Formula, Space group, Method, Result
LaAl4, I4/mmm, DFT-r2SCAN, imaginary part of the interband dielectric function at 0.5 eV 44; imaginary part of the interband dielectric function at 0.75 eV 50; imaginary part of the interband dielectric function at 1 eV 51; imaginary part of the interband dielectric function at 1.25 eV 37; imaginary part of the interband dielectric function at 1.5 eV 30; imaginary part of the interband dielectric function at 2 eV 25
Sr3Au6Ge2Si, P-3m1, DFT-r2SCAN, Ge-site V_zz -8.29 ×10²¹ V/m²; asymmetry parameter η of the Ge EFG tensor 0.00; absolute value of eQV_zz/h at the germanium nucleus 39.3 MHz; highest nuclear quadrupole resonance frequency of germanium 6.54 MHz; Si-site V_zz 1.93 ×10²¹ V/m²; asymmetry parameter η of the Si EFG tensor 0.00
Na2AgPaBr8, #10, r2SCAN+rVV10 shifted to the HSE06 gap, calculated energy difference ΔE (absorption onset minus band gap) 0.29 eV; threshold energy for direct absorption of 10 per micrometer 3.27 eV; coefficient of direct absorption for 589 nm light 0.046 per μm; theoretical maximum power conversion efficiency of a 0.5 μm thick solar cell from direct absorption 13.7 %
Hf3TiZn8, #156, DFT-r2SCAN, bulk resistivity times mean free path along the axis where the product is largest 58.7 ×10⁻¹⁶ Ω m²
RbAgNpBr6, #163, r2SCAN+rVV10, magnetization 0.10 T
Li2IrF6, #136, DFT-HSE06, calculated bandgap 2.03 eV
Cs3Sb2I9, P63/mmc, r2SCAN+rVV10, average Bader volume per Cs atom 42.2 Å^3; average Bader volume per Sb atom 22.8 Å^3; average Bader volume per I atom 50.4 Å^3
Ti2CTe, #194, DFT-r2SCAN, d_NN(Ti–C) 2.20 angstrom; d_NN(Ti–Te) 2.82 angstrom